Computed values

| compound | symmetry | functional | SOC-corrected r2SCAN band gap [eV] |
|---|---|---|---|
| Cu2AlBSe4 | I-4 | r2SCAN + SOC | 1.80 |
| NaHgAuS$_2$ | Pccm | r2SCAN + SOC | 1.85 |
| NaHgBrF$_2$ | P2$_1$/m | r2SCAN + SOC | 2.54 |
| RbKSn2Bi2 | P3m1 | r2SCAN + SOC | 0.11 |
| TlScF$_4$ | C2/c | r2SCAN + SOC | 4.69 |
| Y$_3$CuSiS$_7$ | P6$_3$ | r2SCAN + SOC | 2.04 |
| Sr$_2$Pb$_7$O$_{16}$ | R$\bar{3}$ | r2SCAN + SOC | 0.18 |
| CdSb$_2$O$_4$ | C2/m | r2SCAN + SOC | 2.80 |